First-principles data

Task: estimate the PBEsol result for Fe substituting for Zn in MgZnO2 [P3m1] (1 in 9) (remark: doubtful: the moment doesn't fit the electron count, so bands are partly filled on this k-mesh).
Answer: total spin moment per cell 4.175 μB and largest on-site spin moment 3.560 μB